TaNbV2N4 (space group Pmm2) by HSE06 -> theoretical band gap 0.00 eV
SnSe (space group I4/m) by DSH+SOC -> theoretical band gap 1.29 eV [measured: SnSe (orthorhombic distorted rocksalt): band gap 0.9 eV]
Ba3SrNb2O9 (space group P-3m1) by r²SCAN+D3(BJ)-ATM -> theoretical band gap 3.46 eV
SiTe2 (space group I-42d) by LDA -> theoretical band gap 1.07 eV
CuAgGa2S2Se2 (space group P1), on the lattice of CuAgIn2S2Se2 by GW (G0W0 from r²SCAN) -> theoretical band gap 0.75 eV
Na2Sn2O5 (space group C2/m) by HSE06 -> theoretical band gap 2.78 eV
zinc blende CdTe, uniaxially strained by +1% along [111], zero transverse strain by DD-RSH-CAM -> theoretical band gap 1.50 eV [measured: unstrained CdTe (F-43m): band gap 1.47 eV (direct)]
In2PAs (space group P-4m2) by r2SCAN -> theoretical band gap 0.59 eV
InGaAlBP4 (space group I-4) by r²SCAN+D3(BJ) -> theoretical band gap 1.41 eV
NbVAl6 (space group P4/mmm) by HSE06 -> theoretical band gap 0.00 eV
MoCuFeAl (space group P4mm) by r2SCAN -> theoretical band gap 0.00 eV
LiNbO3-type ZnGeO3 (space group R3c) by HSE06 -> theoretical band gap 3.63 eV